First-principles data

Q: What does r2SCAN+U give for LiCoP2O7 (P2_1, no. 4)?
A: The bulk modulus is 70 GPa.

Task: estimate the r2SCAN+rVV10 result for MoZn4In8Sn3Sb16 (P-4m2).
Answer: net moment 0.00 μB per atom

Q: What does r²SCAN give for Rb2SrXeO6 (Fm-3m, no. 225)?
A: The shear modulus is 45 GPa and the Young's modulus is 113 GPa.

Task: estimate the r²SCAN result for ZrCuSb2 (Pmmn, no. 59).
Answer: volume 21.4 Å³ per atom

Q: What does r²SCAN give for V_{Mn} (q = 0) in LiMn2Pt5 (Cmmm, no. 65)?
A: The change of the net moment by a vacancy is 4.57 μB.

Q: What does r²SCAN give for Ag3Ir4O14 (R-3m)?
A: The bulk modulus is 167 GPa.

Task: estimate the RPBE result for the W4Co2InSn (010) surface (Cmcm, no. 63) (slab: large).
Answer: adsorption energy of H by RPBE 0.07 eV

Task: estimate the PET-MAD result for the Sr11Ta3O18 (100) surface (C2/c, no. 15).
Answer: adsorption energy of whole CH4 by a learned potential, which relaxed the structures -0.55 eV

Q: What does r2SCAN+rVV10 give for NaGaSe2 (I-42d, no. 122)?
A: The density is 4.04 g/cm³, the energy above competing phases is 9 meV/atom and the cohesive energy is 3.39 eV/atom.

Q: What does PBEsol give for indium sulfide (R-3c, no. 167)?
A: The shear modulus is 25 GPa and the Young's modulus is 68 GPa.

Task: estimate the r²SCAN result for Sc3Ti4WN8 (R-3m) (no spin).
Answer: volume 10.1 Å³ per atom

Q: What does r²SCAN give for CaGdPt2 (P4/mmm, no. 123) (remark: the magnetic order is undecided)?
A: The largest atomic moment is 7.04 μB, the magnetisation is 0.00 T, the size of the spin polarisation at Fermi level is 0.00 % and the lead of parallel spins over the best other order is -1 meV per magnetic atom.

Q: What does r2SCAN+rVV10 give for Na2MoO2F4·H2O (P2_12_12_1, no. 19)?
A: The density is 3.16 g/cm³, the energy above competing phases is 2 meV/atom and the cohesive energy is 4.42 eV/atom.

Q: What does PBEsol give for RbNa9Pt14Cu5Au (C2/m, no. 12)?
A: The net moment is 0.00 μB per atom.

Q: What does r²SCAN give for La2Ti2Si2O11 (P2_1/c, no. 14)?
A: The energy of formation is -3.38 eV per atom.

Q: What does r2SCAN+rVV10 give for Mg4Ge2Te3 (P6_3/mmc, no. 194)?
A: The energy of formation is -0.62 eV per atom.